Simulation summary

With PET-OMat-S (machine-learned potential), we obtain for triiron boride (Fe$_{3}$B) (I$\bar{4}$2m) (+3% isotropic strain within the (001) plane) a volume of 10.0 Å³ per atom.

Calculations on As$_{2}$SO$_{2}$ (C2) (+4.5% isotropic strain within the (001) plane) with DFT (LDA) yield a theoretical band gap of 2.35 eV.

Calculations on cubic trihafnium tetranitride (I$\bar{4}$3d) ([111] axis strained by +2.4%, remaining dimensions unchanged) with DFT-r2SCAN yield a hole mass (harmonic mean over directions) of 0.598 m_e, an energy relative to the unstrained cell of 5.730 meV/atom and a uniaxial stress, positive in tension of 6.543 GPa.

Calculations on La$_{2}$Ga$_{4}$Si$_{4}$ON (P4/mmm) with DFT-r2SCAN yield a density of states within about 0.4 eV of the Fermi level of 0.412 states/eV per atom.